Within HSE06, CaCu₃Sn₄O₁₂ (space group Im-3) is found to have a calculated largest gap near E_F of 3.231 eV, a calculated E_LUMO − E_HOMO of 3.231 eV and a maximum atom-resolved spin moment of 0.748 Bohr magnetons.

A neutral interstitial H atom in SrCeN₂ (space group R-3m) (relative to the pure elements, supercell of 28 atoms) was studied in GAM (remark: doubtful: it includes the strain energy of another functional's geometry), where its formation energy equals 0.11 eV.

Within BEEF-vdW, PtSbSe (space group P3m1) (remark: doubtful: it includes the strain energy of another functional's geometry) is found to have a heat of formation of -0.30 eV per atom.

Within HSE06, an ordered Mg₀.₅Cd₀.₂₅Zn₀.₂₅Se(010) slab (space group Cm) (10.4 Å thick) is found to have a surface energy γ of 0.36 J/m².

Within LDA, a ZrNiSi(001) slab (space group P4/nmm) (19.0 Å thick) (remark: doubtful: it includes the strain energy of another functional's geometry) is found to have a surface energy γ of 1.92 J/m².

an In₄Sn(001) slab (space group P4/nbm) (13.1 Å thick) was studied in HSE06 (remark: doubtful: it includes the strain energy of another functional's geometry), where its surface energy γ equals 0.40 J/m².

VSnS₄ (space group P2/c) was studied in HISS, where its maximum atom-resolved spin moment equals 1.070 Bohr magnetons.

TiIrSi (space group Pnma) was studied in vdW-DF-cx, where its density of states N(E) averaged over approximately E_F ± 0.4 eV equals 0.650 states/eV per atom.

Hf at the Ti position in ZrTiGe (space group I4/mmm) (site fraction 1/10) was studied in rev-vdW-DF2, where its density of states N(E) averaged over approximately E_F ± 0.4 eV equals 0.937 states/eV per atom.

a MgNbCo₂(110) slab (space group Fm-3m) (4.2 Å thick) was studied in PBEsol, where its work function equals 4.16 eV.

Within r2SCAN, a neutral Nb-on-Ti antisite in TiNb₃CN₃ (space group Pm-3m) (32-atom host supercell) is found to have a density of states N(E) averaged over approximately E_F ± 0.4 eV of 0.444 states/eV per atom.

Cl at the N position (site 4 of 7) in Ta₂Nb₃V₂N₇ (space group P3m1) (with 4.76% chlorine) was studied in revTPSS (remark: doubtful), where its total magnetization of the cell equals 0.226 Bohr magnetons and its maximum atom-resolved spin moment equals 0.059 Bohr magnetons.

Within r2SCAN, a neutral Si vacancy (next to 3 Al and 6 Y) in YAlSi (space group P31m) (27-atom host supercell) is found to have a density of states N(E) averaged over approximately E_F ± 0.4 eV of 0.480 states/eV per atom.

Within PET-OMAD-S (machine-learned potential), a neutral Ge-on-Nb antisite in NbRu₃Ge₂ (space group P4/mmm) (relative to the pure elements, supercell of 24 atoms) is found to have a formation energy of -0.02 eV.

Within optPBE-vdW, an YZr₅In₆(001) slab (space group Immm) (13.4 Å thick) is found to have a work function of 4.06 eV.

Within r2SCAN, a Rh₂Ga₅(001) slab (space group C2/c) (10.7 Å thick) is found to have a density of states N(E) averaged over approximately E_F ± 0.2 eV of 0.279 states/eV per atom.

a Ta₂W(001) slab (space group I4/mmm) (4.9 Å thick) was studied in HSE06 (remark: doubtful: it includes the strain energy of another functional's geometry), where its surface energy γ equals 2.95 J/m².

Au4ZnHgGe2S8 (space group Pm) was studied in CAM-B3LYP, where its calculated E_g equals 4.34 eV.

an Y₄CSn₂(100) slab (space group I4/mmm) (7.1 Å thick) was studied in HISS, where its work function equals 3.33 eV.

Within r2SCAN, a TiPtNiZn(100) slab (space group I-4m2) (7.6 Å thick) is found to have a mean nearest-neighbor separation of 2.554 Å, a height difference between the highest and lowest nuclei in the film of 6.211 Å and a minimum nearest-neighbour distance of 2.473 Å.

Within PET-OMat-S (machine-learned potential), Ge at the Sb position (6-fold site) in indium monoantimonide-IV (space group Cmcm) (site fraction 1/12) is found to have an energy of substitution of 0.47 eV.

Within HSE06, a (111) film of titanium trialuminide (TiAl₃) (~11 Å thick, outermost Al replaced by Co) is found to have a work function of 3.87 eV.

an ordered Mg₀.₅Cd₀.₅Se₀.₅Te₀.₅(010) slab (space group Cc) (13.2 Å thick) was studied in LDA, where its electron affinity equals 4.18 eV.

TiVWFe9 (space group R3m) was studied in r2SCAN (remark: doubtful), where its density of states N(E) averaged over approximately E_F ± 0.4 eV equals 0.946 states/eV per atom, its spin polarisation near the Fermi level equals -77.35 % and its maximum atom-resolved spin moment equals 2.160 Bohr magnetons.